Simulation summary

* rhombohedral Ga4BP4Sb (R3m): HSE12s calculated bandgap energy 0.00 eV
* cubic InPt2Zr (Fm-3m): GGA-PBEsol calculated bandgap energy 0.00 eV
* Sr2Y2AgAuSe2Te4 (Amm2): WC calculated bandgap energy 0.77 eV
* LaFe2Al (R-3m): AM05+SOC calculated bandgap energy 0.00 eV
* hexagonal Al3InSe4 (P63mc), at 4.5 GPa: rVV10 calculated bandgap energy 0.74 eV
* rhombohedral Zn2Be3SeTe4 (R3m), -1.5% uniaxial strain along [11-20]: SG4 calculated bandgap energy 1.11 eV
* monoclinic GaCuSeS (Cc): HSEsol calculated bandgap energy 1.78 eV [lab value: GaCuSeS (I-42d): optical gap = 1.92 eV (absorption)]
* tetragonal Zn4BeS5 (I-4m2), +1.2% biaxial strain in the (001) plane: HSE06 hybrid DFT calculated bandgap energy 3.65 eV
* orthorhombic PbAg2S3 (Cmc21): DFT-LDA calculated bandgap energy 0.00 eV
* orthorhombic Li5KH4At2 (C222): DSH calculated bandgap energy 5.04 eV
* monoclinic Zn3PI3 (Pm), -1.2% uniaxial strain along [100]: DFT-LDA calculated bandgap energy 1.77 eV
* tetragonal AlGa2Ir3 (P4/mmm), +1.5% biaxial strain in the (001) plane, other dimensions held: DFT-LDA calculated bandgap energy 0.00 eV